Calculated properties

| compound | case | method | result |
|---|---|---|---|
| diamond-cubic germanium | carbon–fluorine complex (C(Ge)–F(i)) | r2SCAN | binding energy (positive if they attract) (C_Ge(0) + F_i(+1) → C_Ge–F_i(+1)) 0.41 eV; binding energy (positive if they attract) (C_Ge(0) + F_i(-1) → C_Ge–F_i(-1)) 0.15 eV |
| (0001) 1T-palladium ditelluride surface | Te-terminated, with Pd beneath | r2SCAN+rVV10 | outer atoms move out from slab middle (Te) -0.02 Å |